Computed values

- cubic diamond (C), substitutional Y atom: DD-RSH-CAM (remark: this method missed its lab check) lowest stable defect charge state -1 e
- α-Ga2O3, As incorporated on the O sublattice: DD-RSH-CAM (remark: this method missed its lab check) lowest stable defect charge state -1 e